| crystal | space group | functional | lowest optical phonon at the zone centre (negative if imaginary) [cm⁻¹] |
|---|---|---|---|
| Ir5Au | P4/mmm | DFT (PBEsol) | 67.85 |